Formula	Space group	Case	Theory	Remark	Result
rhombohedral Ba2SrUO6	R-3	-	a search for surface states (r2SCAN)	may differ on a face or cut of like energy	computed extent of unoccupied surface states into the band gap 0.22 eV; computed band gap narrowing due to occupied surface states 0.34 eV; computed part of the energy gap E_g taken up by surface states 0.56 eV
monoclinic Cd2Sn2SbAs3	C2	Br interstitial (Br_i)	a hydrogen-like model (on r2SCAN+rVV10's band mass)	a hydrogen-like estimate	donor CTL below the CB minimum 0.00 eV; deepest defect level measured from the nearest band edge 0.00 eV
orthorhombic Na3Ba7Ir2	Cmmm	-	r2SCAN	-	formation energy per atom -0.16 eV atom⁻¹
rhombohedral TaCo	R-3m	(0001) surface plane	r2SCAN	-	r2SCAN molecular adsorption energy of H2O -1.04 eV